Simulation summary

r2SCAN run on (11-21)-oriented Sm2RhGe3 surface (space group No. 194) finished: specific surface energy = 1.25 J/m2
r2SCAN run on LaRu2Al2B (space group P4/mmm), (001) surface (remark: on the La side of (001), next to La) finished: ΔE‡_diss(H2O*, r²SCAN) = 0.10 eV, transition-state energy E_TS for dissociative adsorption of H2O (r²SCAN) = -0.637 eV